Formula	Space group	Method	Result
CaNi	Pnma, No. 62	r²SCAN	g(EF) 0.38 per eV per atom
Ag₂MnGeS₄	I-42m, No. 121	r²SCAN	magnitude of the S quadrupole coupling constant 23.0 MHz; highest S NQR frequency 11.6 MHz
CuH₁₀As₄O₁₆	P-1, No. 2	r2SCAN+U+rVV10	copper 3d occupation number per atom 9.2; occupied Cu 3d band center relative to the valence band maximum -2.76 eV; hydrogen 1s occupation number per atom 0.3; occupied H 1s band center relative to the valence band maximum -6.83 eV; arsenic 4s occupation number per atom 0.6; occupied As 4s band center relative to the valence band maximum -9.43 eV
Y₂PtGa₃	Fmmm, No. 69	r²SCAN	imaginary part of the interband dielectric function at 3 eV 10; imaginary part of the interband dielectric function at 5 eV 9.6
BaPbMnS₃	Cmcm, No. 63	r2SCAN+rVV10	minimum Mn–S interatomic distance 2.38 Å; minimum Pb–S interatomic distance 2.92 Å; minimum Ba–S interatomic distance 3.20 Å
MnNp₂N₃	Immm, No. 71	r²SCAN	minimum Mn–N interatomic distance 1.89 Å; minimum Np–N interatomic distance 2.31 Å
Ca₁₀InNb₅O₂₄	P1, No. 1	HSE06	calculated electronic band gap 4.51 eV
La₆IrGe₂	P-62m, No. 189	r²SCAN	minimum La–Ir interatomic distance 2.98 Å; minimum La–Ge interatomic distance 3.16 Å
CaYIn₂	P4/mmm, No. 123	r²SCAN	imaginary part of the interband dielectric function at 0.5 eV 12; imaginary part of the interband dielectric function at 0.75 eV 22; imaginary part of the interband dielectric function at 1 eV 22; imaginary part of the interband dielectric function at 1.25 eV 21; imaginary part of the interband dielectric function at 1.5 eV 23; imaginary part of the interband dielectric function at 2 eV 27
Mn₂Ni₉Zn	P4/mmm, No. 123	r²SCAN	reflectance at 450 nm 59 %; reflectance at 550 nm 60 %; reflectance at 633 nm 62 %; reflectance at 650 nm 61 %
La₂MnPt₄Ge₃	P-4m2, No. 115	r²SCAN	D(EF) with spin-orbit interaction 0.46 per eV per atom
Sc₄CoNi₂	R-3m, No. 166	r²SCAN	average Bader volume of Sc 12.2 Å3; average Bader volume of Co 19.7 Å3; average Bader volume of Ni 26.6 Å3
KAlP2S7	C2	r²SCAN	electron effective mass 1.30 m₀
Tb₃Si₂S₈I	C2/c, No. 15	r²SCAN	mean Bader charge on terbium atoms 2.00 e; mean Bader charge on silicon atoms 2.73 e; mean Bader charge on sulfur atoms -1.36 e; mean Bader charge on iodine atoms -0.59 e
La3Ni3Ir	Cmcm	r²SCAN	La 5d PDOS at EF (states/eV/La atom) 0.58; La 4f PDOS at EF (states/eV/La atom) 0.056; Ni 3d PDOS at EF (states/eV/Ni atom) 0.54; Ir 5d PDOS at EF (states/eV/Ir atom) 0.63
NiScGaO4	Imma	r2SCAN+U	E_f -2.53 eV/atom
C26H32N4O8Zn	P-1	r2SCAN+rVV10	b-axis hole effective mass 7.3 m₀
Ca₂VO₄	I-42d, No. 122	r2SCAN+U	magnetic moment per atom 0.00 Bohr magnetons per atom
Sc5TeSe5	C2/m	r²SCAN	λ_dip (reflectance) 650 nm; reflectance at the dip 11 %
VMoCr₂	F-43m, No. 216	r²SCAN	imaginary part of the interband dielectric function at 0.5 eV 40; imaginary part of the interband dielectric function at 0.75 eV 36; imaginary part of the interband dielectric function at 1 eV 20; imaginary part of the interband dielectric function at 1.25 eV 16; imaginary part of the interband dielectric function at 1.5 eV 23; imaginary part of the interband dielectric function at 2 eV 38
Fr2PoBr6	Fm-3m	r2SCAN shifted to the HSE06 gap+SOC	direct absorption coefficient at 589 nm 0.00 per μm; limiting efficiency of a 0.5-micrometre-thick solar cell based on the direct absorption spectrum 10.3 %
La₂MgPt₄Sn₃	P-4m2, No. 115	r²SCAN	lanthanum 5d occupation number per atom 2.1; occupied La 5d band centre relative to EF -2.39 eV; lanthanum 4f occupation number per atom 0.2; occupied La 4f band centre relative to EF -1.88 eV; platinum 5d occupation number per atom 9.1; occupied Pt 5d band centre relative to EF -3.40 eV
Sr₂PdNpO₆	C2/m, No. 12	HSE06	calculated electronic band gap 2.58 eV
IrCu₂Zn	P4/mmm, No. 123	r²SCAN	shear elastic modulus 71.3 GPa; E 191 GPa; Poisson's ratio 0.34; mass per unit volume 12.7 g/cm³; bulk modulus of elasticity 198 GPa; universal anisotropy index A^U 2.0